CrMn2Si [P4/mmm], neutral Cr-on-Mn antisite defect, periodic cell with 32 atoms by r2SCAN => mean outward NN displacement Δr around the defect 0.003 Å, maximum change in position of a host atom 0.026 Å
HgZn5Se3Te3 [P3m1], neutral vacancy on the Se sublattice (site 3 of 3), periodic cell with 36 atoms by HSE06 => mean outward NN displacement Δr around the defect -0.364 Å, maximum change in position of a host atom 0.650 Å
InAl3As3Sb [P3m1], neutral As-on-Sb antisite, 32-atom cell by HSE06 => mean outward NN displacement Δr around the defect -0.126 Å, maximum change in position of a host atom 0.146 Å
Au3Cu13 [Amm2], neutral vacancy on the Au sublattice (next to 1 Au and 11 Cu), periodic cell with 32 atoms by r2SCAN => mean outward NN displacement Δr around the defect -0.073 Å, maximum change in position of a host atom 0.140 Å
EuRhAl4Si2 [P4/mmm], neutral Rh-on-Si antisite, 32-atom cell by PBEsol => mean outward NN displacement Δr around the defect -0.097 Å, maximum change in position of a host atom 0.099 Å
Ti4WAl2C3 [R3m], neutral vacancy on the Al sublattice (next to 6 Al and 6 Ti), periodic cell with 40 atoms by r2SCAN => mean outward NN displacement Δr around the defect 0.002 Å, maximum change in position of a host atom 0.034 Å
NaSr4B3N6 [Im-3m], neutral N vacancy, 28-atom cell by r2SCAN => mean outward NN displacement Δr around the defect -0.111 Å, maximum change in position of a host atom 0.115 Å
Fe3Co3Ga2 [Pmmm], neutral Ga-on-Fe antisite defect (next to 6 Co and 2 Fe), periodic cell with 32 atoms by r2SCAN => mean outward NN displacement Δr around the defect 0.022 Å, maximum change in position of a host atom 0.044 Å
MgAg3Ga3 [R-3], neutral vacancy on the Mg sublattice, periodic cell with 28 atoms by r2SCAN => mean outward NN displacement Δr around the defect -0.134 Å, maximum change in position of a host atom 0.165 Å
V3P [Pm-3n], neutral vacancy on the vanadium sublattice, periodic cell with 32 atoms by r2SCAN => mean outward NN displacement Δr around the defect 0.006 Å, maximum change in position of a host atom 0.129 Å
Ba2MoO4 [I4/mmm], neutral vacancy on the O sublattice (next to 2 Mo), periodic cell with 35 atoms by r2SCAN => mean outward NN displacement Δr around the defect -0.020 Å, maximum change in position of a host atom 0.066 Å
KCrC4H4O10 [C2/m], neutral H vacancy, 40-atom cell by PBEsol => mean outward NN displacement Δr around the defect 0.118 Å, maximum change in position of a host atom 0.178 Å
Ge3Si5 [I-42m], neutral vacancy on the Si sublattice (next to 4 Si), periodic cell with 64 atoms by r2SCAN => mean outward NN displacement Δr around the defect -0.220 Å, maximum change in position of a host atom 0.226 Å
HfTi4C5 [I4/m], neutral vacancy on the Ti sublattice, periodic cell with 40 atoms by r2SCAN => mean outward NN displacement Δr around the defect 0.099 Å, maximum change in position of a host atom 0.141 Å
Ca2Rh4AlSi3 [P-4m2], neutral vacancy on the Si sublattice (5-fold site), periodic cell with 40 atoms by r2SCAN => mean outward NN displacement Δr around the defect -0.003 Å, maximum change in position of a host atom 0.082 Å
LiTi3O6 [R3], neutral Li-on-Ti antisite defect (site 3 of 3), periodic cell with 40 atoms by r2SCAN => mean outward NN displacement Δr around the defect 0.110 Å, maximum change in position of a host atom 0.214 Å
Sc4Ru2NiGa [R-3m], neutral vacancy on the Ga sublattice, periodic cell with 32 atoms by r2SCAN (remark: doubtful: the result may have an error that comes from the set-up or the analysis) => mean outward NN displacement Δr around the defect -0.026 Å
Co2WSi3 [P-4m2], neutral vacancy on the Co sublattice, periodic cell with 24 atoms by r2SCAN => mean outward NN displacement Δr around the defect -0.032 Å, maximum change in position of a host atom 0.250 Å
Ti3SiO8 [Pm], neutral Si-on-Ti antisite defect (site 1 of 3), periodic cell with 24 atoms by r2SCAN => mean outward NN displacement Δr around the defect -0.144 Å, maximum change in position of a host atom 0.488 Å
Mg2Ir3Zn6 [C2/m], neutral Ir vacancy (next to 1 Ir, 3 Mg and 8 Zn), 33-atom cell by r2SCAN => mean outward NN displacement Δr around the defect 0.033 Å, maximum change in position of a host atom 0.165 Å
In6AlPSb6 [P1], neutral Al-on-Sb antisite defect (site 4 of 6), periodic cell with 28 atoms by r2SCAN => mean outward NN displacement Δr around the defect -0.126 Å, maximum change in position of a host atom 0.188 Å
Ni3InSnSe2 [R-3m], neutral vacancy on the Sn sublattice, periodic cell with 28 atoms by r2SCAN => mean outward NN displacement Δr around the defect 0.099 Å, maximum change in position of a host atom 0.142 Å
Pb5SnTe6 [P2/m], neutral Te-on-Pb antisite defect (site 2 of 3), periodic cell with 24 atoms by r2SCAN => mean outward NN displacement Δr around the defect -0.030 Å, maximum change in position of a host atom 0.283 Å
HgZn5Se2Te4 [P3], neutral vacancy on the Zn sublattice (next to 1 Se and 3 Te), periodic cell with 36 atoms by r2SCAN => mean outward NN displacement Δr around the defect -0.187 Å, maximum change in position of a host atom 0.242 Å
Co4Ni3Ag [P-4m2], neutral vacancy on the Co sublattice (site 1 of 3), periodic cell with 32 atoms by r2SCAN => mean outward NN displacement Δr around the defect -0.043 Å, maximum change in position of a host atom 0.134 Å
GaAl6P7 [R3], neutral vacancy on the Al sublattice (site 2 of 2), periodic cell with 28 atoms by r2SCAN => mean outward NN displacement Δr around the defect 0.009 Å, maximum change in position of a host atom 0.032 Å
ScNi4Cu [F-43m], neutral Cu-on-Sc antisite, 24-atom cell by r2SCAN => mean outward NN displacement Δr around the defect -0.037 Å, maximum change in position of a host atom 0.076 Å
TiNbC2 [P4/mmm], neutral vacancy on the Ti sublattice, periodic cell with 32 atoms by r2SCAN => mean outward NN displacement Δr around the defect 0.086 Å, maximum change in position of a host atom 0.092 Å
Nb3Mn8Si [P3m1], neutral vacancy on the Nb sublattice (next to 12 Mn, 3 Nb and 1 Si), periodic cell with 36 atoms by r2SCAN (remark: doubtful) => mean outward NN displacement Δr around the defect 0.004 Å, maximum change in position of a host atom 0.031 Å
Fe2Ni7 [P-31m], neutral vacancy on the Fe sublattice, periodic cell with 27 atoms by r2SCAN => mean outward NN displacement Δr around the defect -0.032 Å, maximum change in position of a host atom 0.181 Å
In3Ga3P4As2 [Pmm2], neutral P-on-As antisite defect (next to 4 In), periodic cell with 24 atoms by r2SCAN => mean outward NN displacement Δr around the defect -0.057 Å, maximum change in position of a host atom 0.059 Å
CuBiIn4Se8 [R3m], neutral vacancy on the In sublattice (4-fold site), periodic cell with 28 atoms by r2SCAN => mean outward NN displacement Δr around the defect -0.048 Å, maximum change in position of a host atom 0.259 Å